Computed values

With DFT (PBEsol), we obtain for La4IrCu2Si3HCl (P3m1) (remark: the magnetic order is undecided) a net magnetic moment μ of 0.04 μ_B/atom. With DFT (PBEsol), we obtain for Pr2Ru3Ge5 (P4/mnc) (remark: 4f moments left out) a net magnetic moment μ of 0.00 μ_B/atom.